{"formula": "Rb2Cs2OAt2", "sg": "I4/mmm", "xc": "SG4", "theoretical Eg^dir [eV]": 1.009}
{"formula": "KRbSb2S4", "sg": "C2", "xc": "PET-OMat-S+D3(BJ) (machine-learned potential)", "volume per atom [A^3/atom]": 30.0}
{"formula": "ordered Mo0.25W0.75O3", "sg": "P4", "xc": "r2SCAN+rVV10", "remark": "doubtful", "effective mass of electrons [m₀]": 0.28}
{"formula": "Ba3Y4O9 (barium yttrium oxide)", "sg": "R3", "xc": "SevenNet-l3i5 (machine-learned potential)", "volume per atom [A^3/atom]": 17.6}